First-principles data

1. trigonal Ta2C (tantalum hemicarbide) [P-3m1, No. 164], iridium atom occupying a tantalum lattice site (Ir_Ta), rich limits set by the pure elements or spontaneous vacancies, ignoring other compounds: PBEsol on r2SCAN geometries (remark: not checked against measurements) solution energy of Ir under Ta-rich conditions, relative to bulk Ir 1.75 eV, solution energy of Ir under C-rich conditions, relative to bulk Ir 0.75 eV
2. cubic RhAl (rhodium aluminide) [Pm-3m, No. 221], palladium atom occupying an aluminum lattice site (Pd_Al), rich limits set by the pure elements or spontaneous vacancies, ignoring other compounds: optB86b-vdW on r2SCAN geometries (remark: not checked against measurements; may not be converged with the cell's size) solution energy of Pd under Rh-rich conditions, relative to bulk Pd -0.24 eV, solution energy of Pd under Al-rich conditions, relative to bulk Pd 1.49 eV
3. orthorhombic Ni2Si (dinickel silicide) [Pnma, No. 62], tin atom occupying a silicon lattice site (Sn_Si), rich limits set by the pure elements or spontaneous vacancies, ignoring other compounds: PBEsol on r2SCAN geometries (remark: not checked against measurements) solution energy of Sn under Ni-rich conditions, relative to bulk Sn 0.03 eV, solution energy of Sn under Si-rich conditions, relative to bulk Sn 1.91 eV
4. single interstitial La atom in a-Ta4N5, relaxed from the largest voids, mean over sites: r2SCAN meta-GGA (remark: not checked against measurements; a learned potential made the glass; an estimate, as the glass settled further at some sites) heat of solution relative to bulk La -0.85 eV
5. orthorhombic TiSi (titanium monosilicide) [Pnma, No. 62], chromium atom occupying a silicon lattice site (Cr_Si): r2SCAN meta-GGA (remark: not checked against measurements) solution energy of Cr relative to bulk Cr and bulk Si 2.73 eV
6. hexagonal NbN (niobium nitride) [P-6m2, No. 187], interstitial antimony (Sb_i): RPBE on r2SCAN geometries (remark: not checked against measurements; it pushes an atom of N off its site) heat of solution of Sb from bulk antimony 12.69 eV
7. cubic ZrC (zirconium carbide) [Fm-3m, No. 225], tin atom occupying a carbon lattice site (Sn_C), rich limits set by the pure elements or spontaneous vacancies, ignoring other compounds: RPBE on r2SCAN geometries (remark: not checked against measurements) solution energy of Sn under Zr-rich conditions, relative to bulk Sn 4.76 eV, solution energy of Sn under C-rich conditions, relative to bulk Sn 5.64 eV
8. cobalt interstitial in hydrogenated SiCN glass, 21 at.% hydrogen, charge +2, Fermi level at mid-gap, mean over cells' lowest sites: HSE06 on r2SCAN geometries (remark: not checked against measurements; the glass is a bond-switching model; the guest binds to a flaw of the glass in some cells; the glass settled further in some cells) E_sol (ref. free Co atom) -1.43 eV
9. hexagonal TaN (tantalum nitride) [P-62m, No. 189], tin atom occupying a tantalum lattice site (Sn_Ta), the lowest of the inequivalent sites, rich limits set by the pure elements or spontaneous vacancies, ignoring other compounds: r2SCAN meta-GGA (remark: not checked against measurements; may not be converged with the cell's size) solution energy of Sn under Ta-rich conditions, relative to bulk Sn 4.21 eV, solution energy of Sn under N-rich conditions, relative to bulk Sn 1.51 eV
10. cubic NbC (niobium monocarbide) [Fm-3m, No. 225], germanium atom occupying a carbon lattice site (Ge_C): optB86b-vdW on r2SCAN geometries (remark: not checked against measurements) Ge impurity formation energy, referenced to bulk Ge and diamond 3.57 eV
11. tetragonal Mo2N (dimolybdenum nitride) [I41/amd, No. 141], palladium atom occupying a molybdenum lattice site (Pd_Mo): r2SCAN meta-GGA (remark: not checked against measurements; the host's order may not be its lowest; the perfect host can distort, which makes this less sure; the ideal crystal is unstable in this method; may not be converged with the cell's size) solution energy of Pd relative to bulk Pd and bulk Mo 0.59 eV
12. hexagonal V2AlC (vanadium aluminum carbide) [P63/mmc, No. 194], hafnium atom occupying a vanadium lattice site (Hf_V): r2SCAN meta-GGA (remark: not checked against measurements) solution energy of Hf relative to bulk Hf and bulk V 0.34 eV
13. NiSi2 [Fm-3m], Ga on Ni's site: PBEsol on r2SCAN geometries (remark: not checked against measurements) solution energy of Ga relative to bulk Ga and bulk Ni 3.44 eV
14. cubic HfC (hafnium carbide) [Fm-3m, No. 225], titanium atom occupying a hafnium lattice site (Ti_Hf), rich limits set by the pure elements or spontaneous vacancies, ignoring other compounds: RPBE on r2SCAN geometries (remark: not checked against measurements) solution energy of Ti under Hf-rich conditions, relative to bulk Ti -0.26 eV, solution energy of Ti under C-rich conditions, relative to bulk Ti -1.38 eV
15. orthorhombic Mo2C (dimolybdenum carbide) [Pbcn, No. 60], iridium atom occupying a carbon lattice site (Ir_C): r2SCAN meta-GGA (remark: not checked against measurements) Ir impurity formation energy, referenced to bulk Ir and diamond 4.93 eV
16. hexagonal Os (osmium) [P63/mmc, No. 194], substitutional calcium impurity (Ca_Os): PBEsol on r2SCAN geometries (remark: not checked against measurements) heat of solution of Ca from bulk calcium 3.32 eV
17. orthorhombic ZrSi2 (zirconium disilicide) [Cmcm, No. 63], copper atom occupying a zirconium lattice site (Cu_Zr), rich limits set by the pure elements or spontaneous vacancies, ignoring other compounds: PBEsol on r2SCAN geometries (remark: not checked against measurements) solution energy of Cu under Zr-rich conditions, relative to bulk Cu 3.72 eV, solution energy of Cu under Si-rich conditions, relative to bulk Cu 1.44 eV
18. tetragonal NbAl3 (niobium trialuminide) [I4/mmm, No. 139], S bound to the Nb vacancy, S next to 8 Al, including the vacancy's formation, S taken from H2S with release of H2, removed Nb referred to the pure element: PBEsol on rescaled r2SCAN geometries (remark: not checked against measurements) heat of solution without zero-point correction 2.08 eV, energy of dissolution (r2SCAN ZPVE included) 2.00 eV
19. Ta2N [P-31m], interstitial C, most stable site, C takes a site of N and pushes that atom out, C next to 6 Ta, host N displaced off the lattice sites, C taken from CH4 with release of H2: r2SCAN meta-GGA (remark: not checked against measurements; the lowest interstitial has a host atom off its site, which may take a high barrier to reach; in the undisturbed crystal it would dissolve less, bind to vacancies more strongly and perhaps move faster) heat of solution without zero-point correction 1.00 eV, solution energy E_sol including zero-point energy 0.46 eV
20. orthorhombic RhSi (rhodium silicide) [Pnma, No. 62], iron atom occupying a rhodium lattice site (Fe_Rh), rich limits set by the pure elements or spontaneous vacancies, ignoring other compounds: RPBE on r2SCAN geometries (remark: not checked against measurements) solution energy of Fe under Rh-rich conditions, relative to bulk Fe 1.21 eV, solution energy of Fe under Si-rich conditions, relative to bulk Fe -0.37 eV
21. cubic TiC (titanium carbide) [Fm-3m, No. 225], cadmium atom occupying a carbon lattice site (Cd_C): PBEsol on r2SCAN geometries (remark: not checked against measurements) Cd impurity formation energy, referenced to bulk Cd and diamond 5.47 eV
22. trigonal Nb2N (diniobium nitride) [P-31m, No. 162], rhodium atom occupying a niobium lattice site (Rh_Nb): optB86b-vdW on r2SCAN geometries (remark: not checked against measurements) solution energy of Rh relative to bulk Rh and bulk Nb 2.13 eV
23. non-crystalline GeO2, one He atom, at one cell's lowest site, centred 2.9 Å from the nearest atom of the undisturbed glass, closest contact He to O 2.93 Å: r2SCAN on r2SCAN+rVV10 geometries (remark: not checked against measurements; a learned potential made the glass) energy of solution from the gas phase (negative if energetically favourable) 0.01 eV
24. single interstitial V atom in a-Pd80Si20, relaxed from the largest voids, mean over sites: RPBE on r2SCAN geometries (remark: not checked against measurements; a learned potential made the glass) heat of solution relative to bulk V 0.28 eV, E_sol at the saddle point of the easiest hop, referenced to bulk V 1.09 eV
25. MoC [P-6m2], Pd on C's site: optB86b-vdW on r2SCAN geometries (remark: not checked against measurements) Pd impurity formation energy, referenced to bulk Pd and diamond 6.79 eV
26. trigonal V2N (divanadium nitride) [P-31m, No. 162], interstitial molybdenum (Mo_i): PBEsol on r2SCAN geometries (remark: not checked against measurements) heat of solution of Mo from bulk molybdenum 6.37 eV
27. tetragonal Nb4N3 [I4/mmm, No. 139], interstitial silver (Ag_i): r2SCAN meta-GGA (remark: not checked against measurements) heat of solution of Ag from bulk silver 6.01 eV
28. amorphous Sc2O3, one Kr atom, at one cell's lowest site, centred 1.01 Å from the nearest atom of the undisturbed glass, closest contact Kr to Sc 2.71 Å: r2SCAN on r2SCAN+rVV10 geometries (remark: not checked against measurements; a learned potential made the glass; bonds of the glass change) energy of solution from the gas phase (negative if energetically favourable) 3.37 eV
29. hexagonal TiB2 (titanium diboride) [P6/mmm, No. 191], lanthanum atom occupying a titanium lattice site (La_Ti): PBEsol on r2SCAN geometries (remark: not checked against measurements; may not be converged with the cell's size) solution energy of La relative to bulk La and bulk Ti 7.36 eV
30. hexagonal Ti2AlN [P63/mmc, No. 194], antimony atom occupying an aluminum lattice site (Sb_Al): PBEsol on r2SCAN geometries (remark: not checked against measurements) solution energy of Sb relative to bulk Sb and bulk Al -0.11 eV
31. one Rh atom inserted into a silicon-rich a-SiN:H network containing 13% hydrogen, charge -1, Fermi level at mid-gap, mean over cells' lowest sites: PBEsol on r2SCAN geometries (remark: not checked against measurements; the glass is a bond-switching model) heat of solution relative to bulk Rh 0.36 eV, E_sol (ref. free Rh atom) -6.31 eV
32. single interstitial Rh atom in a-SrTiO3, charge +1, Fermi level at mid-gap, mean over cells' lowest sites: r2SCAN+rVV10 on r2SCAN geometries (remark: not checked against measurements; a learned potential made the glass) heat of solution relative to bulk Rh 1.27 eV, E_sol (ref. free Rh atom) -4.52 eV